optB86b-vdW predicts that Pb4AsSbBr2 (P2/m, No. 10) has a mean atomic volume of 31.8 A^3/atom. HSE06 hybrid DFT gives Ni2PtSc3 (P4/mmm, No. 123) a mean atomic volume of 16.4 A^3/atom. DFT (PBEsol) gives NiIrSrBaO6 (F-43m, No. 216) a lowest zone-center optical phonon frequency (negative if imaginary) of -74.51 cm^-1. HSE06+D3 predicts that ordered GaTe0.5Se0.5 (P-6m2, No. 187) (remark: without LO-TO splitting) has a highest phonon wavenumber at q = 0 (without LO–TO splitting) of 300 cm^-1. PET-OMat-S (machine-learned potential) gives W2MoN6 (C222, No. 21) a mean atomic volume of 21.2 A^3/atom. HSE06+D3(BJ) predicts that ZrTe2S (P2_1/m, No. 11) has a mean atomic volume of 23.8 A^3/atom. HSE06+D3(BJ) predicts that ordered Hf0.25Zr0.75Se1.5Te0.5 (P3m1, No. 156) (+1.5% biaxial strain in the (0001) plane) has an average DOS within approximately ±0.4 eV of the Fermi level of 0.131 states/eV per atom, an E_strain of 4.053 meV atom⁻¹ and an average in-plane normal stress (+ tensile, − compressive) of 1.746 GPa. HSE06 hybrid DFT gives yttrium oxyorthogermanate (Cmc2_1, No. 36) a calculated minimum direct energy gap of 4.016 eV. HSE06 hybrid DFT predicts that antiperovskite copper palladium nitride has an E_form of 0.04 eV atom⁻¹. HISS predicts that CrHfSi2C4 (P3m1, No. 156) has a lowest zone-center optical phonon frequency (negative if imaginary) of 51.77 cm^-1. WC gives Ti2Si3C5 (P3m1, No. 156) (remark: doubtful: it includes the strain energy of another functional's geometry) an E_form of -0.19 eV atom⁻¹. HSE06 hybrid DFT predicts that AlInWO6 (P312) (+1% biaxial strain in the (10-10) plane) has a calculated E_gap of 3.65 eV. HISS predicts that InScAl2Sb4 (I-4) has a mean atomic volume of 32.0 A^3/atom. optB88-vdW gives ordered ScSe0.5S0.5 (R3m, No. 160) an E_form of -1.93 eV atom⁻¹. MN12-SX predicts that TaZn2N3 (Cmc2_1, No. 36) has a calculated minimum direct energy gap of 3.620 eV. r2SCAN meta-GGA gives SrCdSn (P63mc) a lowest zone-center optical phonon frequency (negative if imaginary) of 66.35 cm^-1. r²SCAN+D3(BJ) predicts that Mo2VWS8 (P-6m2, No. 187) (on the lattice of WHfMo2S8) has a lowest zone-center optical phonon frequency (negative if imaginary) of 18.21 cm^-1. SevenNet-0 (machine-learned potential) gives ZrCaP2O8 (P-3m1, No. 164) a lowest zone-center optical phonon frequency (negative if imaginary) of -97.17 cm^-1. r2SCAN meta-GGA gives ZrWSi2 (P2_1/m, No. 11) a mean distance between the zirconium site and the 7 closest atoms of 2.720 Å. r2SCAN meta-GGA predicts that Al3IrWTi (Amm2, No. 38) has a mean atomic volume of 14.8 A^3/atom. rVV10 gives ZrHf2Se4Te2 (P3m1, No. 156) a mean atomic volume of 27.7 A^3/atom. DFT-LDA gives K2N2Cl (C2/m, No. 12) a mean atomic volume of 21.1 A^3/atom. PET-OMat-S (machine-learned potential) predicts that ZnIrBa2O6 (Fm-3m, No. 225) (-2% biaxial strain in the (001) plane) (remark: not the ground state) has a mean atomic volume of 13.6 A^3/atom. HSE06 hybrid DFT gives LaAcAg2Se4 (P2/m, No. 10) a θD from elastic constants of 138.4 K. PET-OMat-S (machine-learned potential) predicts that CrTi5 (P4/mmm, No. 123) has a lowest zone-center optical phonon frequency (negative if imaginary) of 73.67 cm^-1. optB88-vdW gives PtRhFeV (Pmmm, No. 47) (remark: doubtful: it includes the strain energy of another functional's geometry) an E_form of -0.41 eV atom⁻¹. DFT (PBEsol) gives AlInBeS4 (I-4, No. 82) (remark: doubtful) a directionally averaged hole effective mass (harmonic mean) of 0.585 mₑ. r²SCAN+SOC gives GaIrRuMg (F-43m, No. 216) a mean atomic volume of 14.0 A^3/atom. r²SCAN+SOC predicts that InHg2AgS4 (I-42m, No. 121) (+3% uniaxial strain along [001]) has a mean atomic volume of 25.3 A^3/atom. PET-OMAD-S (machine-learned potential) predicts that VWC (P31m) has a compression modulus of 279 GPa. r2SCAN meta-GGA gives ordered In0.6Ga0.4P0.8Sb0.2 (R3m, No. 160) (remark: without LO-TO splitting) a highest phonon wavenumber at q = 0 (without LO–TO splitting) of 358 cm^-1. PET-MAD-S 1.6 (machine-learned potential) predicts that ordered In0.25Ga0.5Al0.25Sb (P-42m, No. 111) has a compression modulus of 46 GPa.